At the DFT-HSE06 level, a Pb-on-Tl substitution in palladium thallium selenide Pd$_{2}$TlSe$_{3}$ [P$\bar{3}$m1] (1 in every 6 substituted) (remark: doubtful: it includes the strain energy of another functional's geometry) shows a substitution energy of 0.58 eV.